DFT results

compound  system  functional  remark  initial-state ΔBE(Ga 1s) vs. the Ga mean in the defect-free film [eV]  Ga 1s binding energy shift in the initial-state approximation, relative to the same atom without the defect [eV]
amorphous In-Ga-Zn oxide (In:Ga:Zn = 1:4:1)  Ga atom (bonded to 4 O; 3.43 Å from the defect) at interstitial H (charge -1; as H on metal; nearest metals Zn at 1.6 Å, Ga at 1.8 Å, Ga at 2.4 Å, Ga at 2.8 Å and Ga at 2.9 Å)  r²SCAN  not checked against measurements; a learned potential made the glass; usually not the lowest form at this charge; includes a lasting rearrangement of the glass; without the cell's charged background, about 0.2 eV higher per unit of positive charge; with the core hole its sign may differ  0.00  -0.45
amorphous gallium zinc oxide with an atomic Ga:Zn ratio of 1:1  Ga atom (bonded to 4 O; 3.57 Å from the defect) at an O vacancy holding one H (charge -1; as H on metal; the missing O was bonded to 2 Ga and 1 Zn; nearest metals Ga at 1.4 Å, Ga at 2.0 Å, Zn at 2.0 Å, Ga at 3.3 Å and Ga at 3.5 Å)  r²SCAN  not checked against measurements; a learned potential made the glass; metals trap two of the electrons; includes a lasting rearrangement of the glass; without the cell's charged background, about 0.2 eV higher per unit of positive charge; with the core hole its sign may differ  -0.10  0.12
amorphous In-Ga oxide (In:Ga = 1:5)  Ga atom (with a share of the trapped electrons; neighbours O at 1.88 and 1.92 Å; H at 1.84 Å; nearest metal In at 2.62 Å; 1.84 Å from the defect) at an O vacancy holding one H (charge -1; as H on metal; the missing O was bonded to 3 Ga; nearest metals Ga at 1.9 Å, Ga at 2.1 Å, Ga at 2.2 Å, Ga at 3.2 Å and Ga at 3.3 Å)  r²SCAN  not checked against measurements; a learned potential made the glass; metals trap two of the electrons, and in HSE06 such forms are almost never as stable as charge +1; without the cell's charged background, about 0.2 eV higher per unit of positive charge; with the core hole its sign may differ  -0.01  -0.09
a-InGaZnO₄ model prepared by cooling at 3 K/ps  Ga atom (bonded to 4 O; 3.95 Å from the defect) at an O vacancy holding one H (charge +1; as H on metal; the missing O was bonded to 1 In, 1 Ga and 1 Zn; nearest metals Zn at 1.8 Å, In at 2.0 Å, Ga at 2.5 Å, Ga at 3.3 Å and In at 3.7 Å)  r²SCAN  not checked against measurements; a learned potential made the glass; without the cell's charged background, about 0.2 eV higher per unit of positive charge; with the core hole its sign may differ  0.29  -0.03
amorphous phase of In-Ga-Zn-O with 3:2:1 cation stoichiometry  Ga atom (bonded to 4 O; 3.91 Å from the defect) at an O vacancy holding one H (charge +1; as H on metal; the missing O was bonded to 1 In and 2 Ga; nearest metals Ga at 1.7 Å, Ga at 2.1 Å, In at 2.5 Å, Ga at 3.0 Å and Zn at 3.6 Å)  r²SCAN  not checked against measurements; a learned potential made the glass; without the cell's charged background, about 0.2 eV higher per unit of positive charge; with the core hole its sign may differ  0.16  -0.12
amorphous phase of In-Ga-Zn-O with 1:2:1 cation stoichiometry  Ga atom (neighbours O at 1.80, 1.85 and 1.86 Å; H at 1.58 Å; nearest metal Zn at 2.98 Å; 1.58 Å from the defect) at an O vacancy with one H 2.4 Å away (charge -1; as H on metal; the missing O was bonded to 3 Ga; the metals nearest to the vacant site are Ga at 1.4 Å, Zn at 2.0 Å, Ga at 2.3 Å, Zn at 3.0 Å and Ga at 3.2 Å)  r²SCAN  not checked against measurements; a learned potential made the glass; metals trap two of the electrons, and in HSE06 such forms are almost never as stable as charge +1; without the cell's charged background, about 0.2 eV higher per unit of positive charge; with the core hole its sign may differ  -0.01  -0.08
amorphous indium gallium oxide with an atomic In:Ga ratio of 2:1  Ga atom (bonded to 5 O; 3.66 Å from the defect) at an O vacancy (charge 0; the missing O was bonded to 2 In and 1 Ga; nearest metals Ga at 1.6 Å, In at 1.9 Å, In at 2.6 Å, Ga at 3.1 Å and In at 3.6 Å)  r²SCAN  not checked against measurements; a learned potential made the glass; with the core hole its sign may differ  0.21  0.00
amorphous Ga-Zn oxide (Ga:Zn = 1:2)  Ga atom (bonded to 4 O; 3.98 Å from the defect) at an O vacancy holding one H (charge +1; as H on metal; the missing O was bonded to 1 Ga and 3 Zn; nearest metals Ga at 1.9 Å, Zn at 2.0 Å, Zn at 2.5 Å, Zn at 2.6 Å and Zn at 3.5 Å)  r²SCAN  not checked against measurements; a learned potential made the glass; without the cell's charged background, about 0.2 eV higher per unit of positive charge; with the core hole its sign may differ  -0.10  0.09
amorphous form of Ga₂O₃  Ga atom (bonded to 4 O; 3.66 Å from the defect) at interstitial H (charge -1; as H on metal; nearest metals Ga at 1.6 Å, Ga at 2.0 Å, Ga at 3.1 Å, Ga at 3.6 Å and Ga at 3.6 Å)  r²SCAN  not checked against measurements; a learned potential made the glass; usually not the lowest form at this charge; without the cell's charged background, about 0.2 eV higher per unit of positive charge; with the core hole its sign may differ  0.30  -0.16
amorphous gallium zinc oxide with an atomic Ga:Zn ratio of 2:1  Ga atom (bonded to 4 O; 2.69 Å from the defect) at interstitial H (charge -1; as a hydroxyl; nearest metals Ga at 2.4 Å, Ga at 2.4 Å, Ga at 2.7 Å, Zn at 2.8 Å and Ga at 3.1 Å)  r²SCAN  not checked against measurements; a learned potential made the glass; metals trap two of the electrons; includes a lasting rearrangement of the glass; without the cell's charged background, about 0.2 eV higher per unit of positive charge; with the core hole its sign may differ  0.15  0.25
amorphous phase of In-Ga-Zn-O with 2:3:1 cation stoichiometry  Ga atom (bonded to 5 O; 2.40 Å from the defect) at interstitial H (charge -1; as a hydroxyl; nearest metals Ga at 2.4 Å, Ga at 2.5 Å, In at 2.6 Å, Ga at 2.7 Å and In at 2.9 Å)  r²SCAN  not checked against measurements; a learned potential made the glass; it may ionize in a larger cell; metals trap two of the electrons, and in HSE06 such forms are almost never as stable as charge +1; without the cell's charged background, about 0.2 eV higher per unit of positive charge; with the core hole its sign may differ  0.19  0.39
amorphous In-Ga-Zn oxide (In:Ga:Zn = 1:1:2)  Ga atom (bonded to 4 O; 2.29 Å from the defect) at interstitial H (charge -1; as a hydroxyl; nearest metals Ga at 2.3 Å, Zn at 2.5 Å, Ga at 2.5 Å, Ga at 2.8 Å and Zn at 3.0 Å)  r²SCAN  not checked against measurements; a learned potential made the glass; metals trap two of the electrons, and in HSE06 such forms are almost never as stable as charge +1; includes a lasting rearrangement of the glass; without the cell's charged background, about 0.2 eV higher per unit of positive charge; with the core hole its sign may differ  0.00  -0.36
amorphous In-Ga oxide (In:Ga = 1:2)  Ga atom (bonded to 4 O; 3.73 Å from the defect) at interstitial H (charge +1; as a hydroxyl; nearest metals Ga at 2.2 Å, Ga at 2.4 Å, Ga at 2.7 Å, Ga at 2.7 Å and Ga at 2.8 Å)  r²SCAN  not checked against measurements; a learned potential made the glass; includes a lasting rearrangement of the glass; without the cell's charged background, about 0.2 eV higher per unit of positive charge; with the core hole its sign may differ  -0.12  0.04
amorphous gallium zinc oxide with an atomic Ga:Zn ratio of 5:1  Ga atom (bonded to 5 O; 2.62 Å from the defect) at an O vacancy (charge +2; the missing O was bonded to 3 Ga; nearest metals Ga at 1.8 Å, Ga at 1.9 Å, Ga at 2.6 Å, Ga at 3.2 Å and Ga at 3.3 Å)  r²SCAN  not checked against measurements; a learned potential made the glass; includes a lasting rearrangement of the glass; without the cell's charged background, about 0.2 eV higher per unit of positive charge; with the core hole its sign may differ  0.03  0.01
amorphous In-Ga-Zn oxide (In:Ga:Zn = 1:3:2)  Ga atom (neighbours O at 1.82, 1.84, 1.87 and 1.89 Å; nearest metal Zn at 2.81 Å; 2.32 Å from the defect) at interstitial H (charge +1; as a hydroxyl; nearest metals Ga at 2.3 Å, Zn at 2.4 Å, Zn at 2.4 Å, Ga at 2.7 Å and Zn at 2.7 Å)  r²SCAN  not checked against measurements; a learned potential made the glass; without the cell's charged background, about 0.2 eV higher per unit of positive charge; with the core hole its sign may differ  -0.01  0.42
amorphous phase of In-Ga-Zn-O with 5:1:6 cation stoichiometry  Ga atom (bonded to 4 O; 2.79 Å from the defect) at interstitial H (charge -1; as a hydroxyl; nearest metals Zn at 2.6 Å, In at 2.7 Å, Ga at 2.8 Å, Zn at 2.8 Å and In at 2.8 Å)  r²SCAN  not checked against measurements; a learned potential made the glass; it may ionize in a larger cell; metals trap two of the electrons, and in HSE06 such forms are almost never as stable as charge +1; without the cell's charged background, about 0.2 eV higher per unit of positive charge; with the core hole its sign may differ  -0.09  0.00
amorphous gallium zinc oxide with an atomic Ga:Zn ratio of 1:5  Ga atom (bonded to 4 O; 3.10 Å from the defect) at interstitial H (charge -1; as H on metal; nearest metals Zn at 1.5 Å, Zn at 2.0 Å, Zn at 2.7 Å, Zn at 2.8 Å and Zn at 3.0 Å)  r²SCAN  not checked against measurements; a learned potential made the glass; usually not the lowest form at this charge; without the cell's charged background, about 0.2 eV higher per unit of positive charge; with the core hole its sign may differ  0.22  0.03